Calculated properties

reaction Ru(C6H6)(chd)(g) + 17/2 CH3OH(g) → Ru(s) + 17/2 CO(g) + 12 CH4(g), chd: 1,3-cyclohexadiene by ωB97M-V with measured sublimation enthalpies (remark: this method missed its lab check) -> reaction enthalpy at 298 K -4.23 eV